DFT results

compound	space group	theory	net magnetic moment μ [μB/atom]
orthorhombic F6 Gd1 Sc1	Imma	GGA-PBE	0.00